Computed values

α-quartz SiO2(0001) with 9.7 geminal silanols per nm², etch step (*O)Si(OH)3 + H2O(g) + NH3(g) → *OH + NH3(g) + Si(OH)4(g) (H2O breaking the last Si-O back bond, with NH3 as the proton's relay; once the site has reacted with 1 H2O), 1.44 nm² cell | rev-vdW-DF2//r²SCAN+rVV10 (remark: not checked against measurements) | co-adsorption energy of both molecules before reaction (negative if bound) -1.27 eV
hydrogen-passivated Ge(100)-2×1 surface with one hydrogen atom on each dimer atom, etch step (*Ge)2(*GeH)GeF + HF(g) + H2O(g) → (*Ge)(*GeH)GeF2 + *GeH + H2O(g) (HF breaking the Ge-Ge back bond, with H2O as the proton's relay), simulation cell of 1.28 nm² | HSE06-D3(BJ)//r²SCAN+rVV10 (remark: not checked against measurements) | co-adsorption energy of both molecules before reaction (negative if bound) -0.97 eV | reaction energy (from the separated reactants to the separated products) 0.21 eV | reaction energy (from the separated reactants to the adsorbed products, before desorption) -0.22 eV | desorption energy of the gaseous product 0.43 eV
H/Si(110) at a coverage of one H on every top-layer Si atom, etch step (*Si)(*SiH)2SiH + H2O(g) + H2O(g) → (*Si)(*SiH)2Si(OH) + H2(g) + H2O(g) (H2O replacing H, with a second H2O as the proton's relay), simulation cell of 1.25 nm² | r²SCAN+rVV10 (remark: not checked against measurements) | co-adsorption energy of both molecules before reaction (negative if bound) -0.53 eV | reaction energy (from the separated reactants to the separated products) -0.62 eV | reaction energy (from the separated reactants to the adsorbed products, before desorption) -0.93 eV | desorption energy of both gaseous products 0.31 eV
β-phase Si3N4(0001) with surface group densities of 6.0 nm⁻² (NH2) and 6.0 nm⁻² (NH), reaction N-Hf(C5H5)(NMe2)2* + NH3 + NH3 → N-Hf(C5H5)(NH2)(NMe2)* + HNMe2 + NH3 (co-reactant's ligand exchange; following N-H* + HfCp(NMe2)3 → N-Hf(C5H5)(NMe2)2* + HNMe2; the grafted Hf is bonded to one NH of the surface), A = 1.50 nm² per surface cell | r²SCAN+rVV10 (remark: not checked against measurements) | co-adsorption energy of both molecules before reaction (negative if bound) -0.80 eV | reaction energy (from the separated reactants to the separated products) 0.10 eV | reaction energy (from the separated reactants to the separated products, at the best site found) -0.15 eV | reaction energy (from the separated reactants to the adsorbed products, before desorption) -0.38 eV | desorption energy of both gaseous products 0.48 eV